Computed values

[DFT (r2SCAN)] NiSi (MnP-type), (110) twin boundary, Mg on Ni site, solute coverage of one atom per 0.68 nm² (remark: not checked against measurements): E_seg at the most stable segregation site, relative to a substitutional site in bulk NiSi (negative if bound) = -0.86 eV